Computed values

[r²SCAN] silicon, (N_Si–C_i) defect complex, charge state +1 (remark: such values missed their lab check; one k-point can split like atoms by about 0.3 eV; the frozen core may make Si's shifts 10 to 20% too large): initial-state Si 2p BE shift vs. pristine bulk (one atom, 0.9 Å from defect center) = 1.98 eV, initial-state Si 2p BE shift vs. pristine bulk (one atom, 2.5 Å from defect center) = 1.01 eV, initial-state chemical shift of the Si 2p binding energy with respect to the defect-free host, averaged over 2 atoms located 2.7 Å from the center of the defect = 1.03 eV, initial-state chemical shift of the Si 2p binding energy with respect to the defect-free host, averaged over 2 atoms located 3.0 Å from the center of the defect = 0.94 eV, initial-state Si 2p BE shift vs. pristine bulk (one atom, 3.3 Å from defect center) = 0.60 eV, Si 2p BE(defective) − BE(pristine), initial state only, 2-atom mean for the lower-valued of 2 kinds of site at 3.8 Å from the defect centre = 0.11 eV